[DFT-HSE06] AlLaMgNi (110) (No. 36), 7.9 Å thick film: density of states within about 0.2 eV of the Fermi energy = 0.506 states/eV per atom
[DFT-HSE06] InMgNi (010) (No. 62), 6.4 Å thick film (remark: doubtful): density of states within about 0.2 eV of the Fermi energy = 0.519 states/eV per atom
[WC] HfIn2 (001) (No. 141), 13.4 Å thick film: density of states within about 0.2 eV of the Fermi energy = 0.424 states/eV per atom
[DFT (LDA)] PtSrZn (10-10) (No. 189), 12.5 Å thick film: density of states within about 0.2 eV of the Fermi energy = 0.314 states/eV per atom